{"compound": "Ba6SnNb4O18", "space_group": "R-3m", "system": "at 600 K", "method": "r2SCAN", "phononic part of the thermal conductivity for heat flow along the crystallographic a axis [W/m·K]": 2.0, "LTC along the b-axis [W/m·K]": 2.0, "κph ∥ c [W/m·K]": 1.4}
{"compound": "Ta2Ni2Mg2O9", "space_group": "P-3c1", "system": "600 K", "method": "r2SCAN+U", "phononic part of the thermal conductivity for heat flow along the crystallographic a axis [W/m·K]": 3.9, "LTC along the b-axis [W/m·K]": 3.9, "κph ∥ c [W/m·K]": 4.0}
{"compound": "La3SiN4F", "space_group": "Pnma", "system": "600 K", "method": "r2SCAN", "lattice thermal conductivity [W/m·K]": 1.5, "monoisotopic lattice thermal conductivity [W/m·K]": 1.5, "lattice thermal conductivity at a grain size of 100 nm [W/m·K]": 1.4, "lattice thermal diffusivity [mm²/s]": 0.58, "CV per unit volume [MJ/(m³ K)]": 2.61, "heat-capacity-weighted relative anharmonic linewidth (% of phonon frequency)": 6.1}
{"compound": "AgNiPd2O6", "space_group": "C2/m", "system": "at 600 K", "method": "r2SCAN+U", "phononic part of the thermal conductivity for heat flow along the crystallographic a axis [W/m·K]": 4.4, "LTC along the b-axis [W/m·K]": 4.5, "κph ∥ c [W/m·K]": 0.98}